First-principles data

Compound & Symmetry & Case & Method & Remark & Result \\
\hline
4H-SiC & P63mc & interstitial W, net spin 0 μB at charge +4 and 1 μB at charge +3 & HSE06 & an unsure charge correction & mass-weighted displacement ΔQ between the charge states (+4/+3) 2.42 amu^½ Å; largest displacement of an atom between the charge states (+4/+3) 0.15 Å \\
Si–Si oxidation reaction between the HO₂⁻ anion and the Si(SiH₃)(OH)F–SiH₃ molecular cluster model of silicon in water & - & stepwise oxidation mechanism, 3 additional explicit waters, etchant concentration 1 mol/L & ωB97M-V/SMD//B3LYP-D4 & this method missed its lab check & Gibbs energy barrier at 25 °C (largest rise from the reactants or any minimum reached first) 41.3 kJ/mol; log10 of the Eyring rate per bond in s⁻¹ (25 °C, 1 mol/L of etchant) 5.6; log10 of the second-order Eyring rate constant per bond in L mol⁻¹ s⁻¹ (25 °C, dilute limit) 9.8 \\